DFT results

MEAM (force field) run on Co2FeNi3 (#123) finished: volume = 11.2 Å³ per atom
DFT (PBEsol) run on Sn6PdSe2 (P-62m) finished: volume = 24.5 Å³ per atom
PET-OMat-S (machine-learned potential) run on MnFeSi2 (#4) finished: volume = 11.2 Å³ per atom
r2SCAN meta-GGA run on FrKNaBi (#164) finished: volume = 45.6 Å³ per atom